DFT results

Crystal; Symmetry; System; Theory; Remark; Result
LaYO3 (lanthanum yttriate); P3m1; ε_biax = -1.5% in the (10-10) plane, all other strains zero; SevenNet-l3i5+D3(BJ) (machine-learned potential); -; "energy difference ΔE with respect to the unstrained lattice 5.644 meV atom⁻¹; average in-plane stress (σxx + σyy)/2 (tensile > 0) -4.169 GPa"
Zr3N2O3; Cmc21; +1.5% biaxial strain in the (001) plane; MACE-MPA-0 (machine-learned potential); -; "energy difference ΔE with respect to the unstrained lattice 6.335 meV atom⁻¹; average in-plane stress (σxx + σyy)/2 (tensile > 0) 4.486 GPa"
SnMg2Li; Cm; shear strain of +3% between the [100] and [010] directions; PET-MAD-S 1.6 (machine-learned potential); doubtful: it relaxed to a cell whose proportions differ from the given one's by over 8%; "energy difference ΔE with respect to the unstrained lattice 0.751 meV atom⁻¹; tangential stress 0.373 GPa"
stannite Cu2ZnGeSe4; I-42m; +1% biaxial strain in the (001) plane; MACE-MPA-0 (machine-learned potential); -; "energy difference ΔE with respect to the unstrained lattice 0.908 meV atom⁻¹; average in-plane stress (σxx + σyy)/2 (tensile > 0) 0.638 GPa"
TiBa3O5; I4/mcm; (110) in-plane biaxial strain of +0.5%; rigid-ion Morse (force field); -; "energy difference ΔE with respect to the unstrained lattice 0.316 meV atom⁻¹; average in-plane stress (σxx + σyy)/2 (tensile > 0) 0.555 GPa"
ZrTi3O8; Cm; -3% biaxial strain in the (100) plane; GGA-PBE; -; "energy difference ΔE with respect to the unstrained lattice 20.36 meV atom⁻¹; average in-plane stress (σxx + σyy)/2 (tensile > 0) -8.389 GPa"
In2GaAlO4; P-31m; -1% biaxial strain in the (0001) plane; PET-OMAD-S (machine-learned potential); -; "energy difference ΔE with respect to the unstrained lattice 2.884 meV atom⁻¹; average in-plane stress (σxx + σyy)/2 (tensile > 0) -3.883 GPa"
Ta3V8W; R3m; -1.2% biaxial strain in the (0001) plane; PET-OMat-S (machine-learned potential); -; "energy difference ΔE with respect to the unstrained lattice 3.289 meV atom⁻¹; average in-plane stress (σxx + σyy)/2 (tensile > 0) -3.077 GPa"